{"formula": "ordered In0.875Ga0.125As", "sg": "I-4m2, #119", "case": "Zn_{In} (site 3 of 3), site fraction 1/14", "xc": "WC", "computed energy of the lowest unoccupied state relative to the highest occupied state [eV]": 0.000}